{"formula": "NiAl (CsCl prototype), Σ3 (112)[1-10] symmetric tilt grain boundary, Si on Al site", "case": "Γ = 1/0.80 atoms/nm²", "xc": "RPBE", "remark": "not checked against measurements", "segregation energy at the most stable site, relative to a substitutional site in bulk NiAl (negative = favorable segregation) [eV]": -0.11}